Nb diffusion along the Σ5 (210)[001] symmetric tilt grain boundary in fcc Rh by DFT-PBEsol (remark: the same calculation in r2SCAN missed its lab check) -> Nb_Rh–V_Rh pair migration barrier along [001] 1.43 eV, Nb_Rh–V_Rh pair migration barrier along [1-20] 1.75 eV, E_m of the Nb interstitial/interstitialcy along [001] 1.34 eV, E_m of the Nb interstitial/interstitialcy along [1-20] 1.61 eV